First-principles data

When B on Ga's site next to a vacancy of Ga in zinc-blende GaAs [F-43m] (charge 0, spin 3/2, about Cs symmetry, nucleus: As with 3 Ga at 2.46 Å, 3.89 Å from the atom with the most spin, mean of 2 alike) is calculated with HSE06 (remark: the ground state is unsure), the eQV_zz/h at the ⁷⁵As nucleus is 53.3 MHz, the EFG asymmetry parameter η is 0.18, the Voronoi spin population of the atom is 0.359 electrons, the s contribution to the site's PAW-sphere spin magnetisation is 0.023 electrons, the Np↑ − Np↓ in the atom's PAW sphere is 0.179 electrons and the d-projected spin magnetization within the atom's PAW sphere is 0.001 electrons.

We ran DD-PBE0 on HSE06 geometries on P_N–As_N in GaN (gallium(III) nitride) (charge +1, spin 1/2, about C1 symmetry, nucleus: As with 4 Ga at 2.29 to 2.35 Å, part of the defect and with the most spin) and found that its eQV_zz/h at the ⁷⁵As nucleus is 163 MHz and its Voronoi spin population of the atom is 0.294 electrons.